Calculated properties

AlCu (100) surface (space group C2/m), top layer Al, then Cu by DFT-r2SCAN → surface formation energy 0.89 J/m²
ordered In0.125Ga0.875As (space group F-43m), silicon incorporated on the gallium sublattice (Si_Ga), 24g (0.0, 0.25, 0.25) by DD-RSH-CAM (remark: further charges may be stable) → E(+1/0) - E_VBM 1.19 eV, E_CBM - E(+1/0) 0.00 eV